Computed values

| Crystal | Space group | Functional | Remark | Result |
|---|---|---|---|---|
| CrB-type ScGa | - | r2SCAN meta-GGA | the magnetic order is undecided | maximum local magnetic moment 0.10 Bohr magnetons; spontaneous magnetization 0.06 T; absolute DOS spin polarization at E_F 24 %; E(lowest non-FM order) − E(FM) 2 meV per magnetic atom |
| Hf6V2Ge | P63/mmc | r2SCAN meta-GGA | - | maximum local magnetic moment 2.25 Bohr magnetons; spontaneous magnetization 0.00 T; absolute DOS spin polarization at E_F 0.00 %; E(lowest non-FM order) − E(FM) -76 meV per magnetic atom |
| tetragonal La2MnGa10 | I4/mmm, No. 139 | GGA-PBEsol | - | maximum local magnetic moment 2.39 Bohr magnetons; spontaneous magnetization 0.11 T; absolute DOS spin polarization at E_F 42 %; E(lowest non-FM order) − E(FM) 15 meV per magnetic atom |
| orthorhombic CoPtGa2O6 | Ibca, No. 73 | HSE06 hybrid DFT | - | maximum local magnetic moment 2.58 Bohr magnetons; spontaneous magnetization 0.00 T; E(lowest non-FM order) − E(FM) -2 meV per magnetic atom |